{"formula": "trigonal Al₂B₂N₃As", "sg": "P3m1", "xc": "DFT (LDA)", "remark": "doubtful: it includes the strain energy of another functional's geometry", "formation enthalpy [eV atom⁻¹]": -0.90}
{"formula": "triclinic AgSnF₆", "sg": "P1̄", "xc": "WC", "remark": "doubtful: it relaxed to a cell whose proportions differ from the given one's by over 8%", "formation enthalpy [eV atom⁻¹]": -1.98}
{"formula": "CoPt3Al2", "sg": "Pmma", "xc": "DFT-PBE", "theoretical band gap on the k-point mesh, which may exceed the true gap (0 if below 0.1 eV) [eV]": 0.00}
{"formula": "fcc Ni", "xc": "DFT-PBEsol", "electronic density of states near the Fermi level (within about 0.2 eV) [states/eV per atom]": 1.639, "mean Fermi velocity ⟨v_F⟩ [10⁵ m/s]": 2.886, "spin polarisation near the Fermi level [%]": -79.87, "isotropic shear modulus μ (Hill approximation) [GPa]": 110.7, "Young's modulus (Voigt–Reuss–Hill average) [GPa]": 286.5, "C11 [GPa]": 323.4, "measured": "shear modulus = 75 GPa (fcc), Young's modulus = 215 GPa (purity above 98%), C11 = 247 GPa (cubic, single crystal, 298 K)"}
{"formula": "rhombohedral GaBAsSb", "sg": "R3m", "xc": "DFT (LDA)", "electronic density of states near the Fermi level (within about 0.2 eV) [states/eV per atom]": 0.342, "mean Fermi velocity ⟨v_F⟩ [10⁵ m/s]": 9.207}
{"formula": "hexagonal La2O3", "sg": "P-3m1", "case": "+3% biaxial strain in the (0001) plane, other dimensions held", "xc": "hybrid DFT (HSE06)", "theoretical smallest valence-to-conduction band gap at the same k-point [eV]": 5.426, "measured": "La2O3 (C-form, Ia-3): optical gap = 5.6 eV (film, onset of strong absorption, UV absorption edge)"}
{"formula": "tetragonal ordered Ba₀.₅Sr₀.₅TiO₃", "sg": "P4mm", "xc": "DFT-PBEsol", "a [angstrom]": 3.929, "lattice parameter c [angstrom]": 7.944, "crystallographic density D_x [g/cc]": 5.642, "⟨d_NN⟩ [angstrom]": 2.079, "shortest bond length from Sr to its first coordination sphere [angstrom]": 2.688, "maximum distance from Sr to its first-shell neighbors [angstrom]": 2.805}
{"formula": "KNaVF6", "sg": "F-43m", "case": "-1% biaxial strain in the (001) plane", "xc": "rSCAN", "net magnetization [μ_B/atom]": 0.11}
{"formula": "triclinic LiAgAu₂I₈", "sg": "P1̄", "xc": "DFT (r2SCAN)", "remark": "doubtful: the gap is so narrow that the bands may be inverted", "electron effective mass [mₑ]": 0.78}
{"formula": "monoclinic CuInF₄", "sg": "C2/m", "case": "-0.8% biaxial strain parallel to (001)", "xc": "PBE+D3(BJ)", "theoretical E_gap [eV]": 0.00}
{"formula": "Al4P3As", "sg": "P-4m2", "xc": "DFT-PBE", "static relative permittivity": 10.7}
{"formula": "orthorhombic ZrWMo₂S₈", "sg": "Pmm2", "xc": "PBE+D3(BJ)", "V/N [Å^3/atom]": 18.2}
{"formula": "MgZnO2", "sg": "R-3m", "case": "+1.2% uniaxial strain along [0001]", "xc": "PBE+D3", "hole effective mass (harmonic mean over directions) [mₑ]": 1.091, "E_strained − E_unstrained [meV atom⁻¹]": 1.031, "uniaxial tensile stress (negative in compression) [GPa]": 2.850}
{"formula": "hexagonal Sr₂TlAsI₂", "sg": "P6̄m2", "case": "+2.25% biaxial strain parallel to (0001)", "xc": "DFT (r2SCAN)", "theoretical smallest valence-to-conduction band gap at the same k-point [eV]": 0.835}
{"formula": "HfZr4C2N3", "sg": "Cm", "case": "-0.8% biaxial strain in the (001) plane", "xc": "PET-MAD-S 1.6 (machine-learned potential)", "V/N [Å^3/atom]": 12.3}
{"formula": "tetragonal BaCuSnO₄", "sg": "I4mm", "xc": "DFT-PBEsol", "a [angstrom]": 3.820, "lattice parameter c [angstrom]": 12.97, "crystallographic density D_x [g/cc]": 6.734, "⟨d_NN⟩ [angstrom]": 2.103}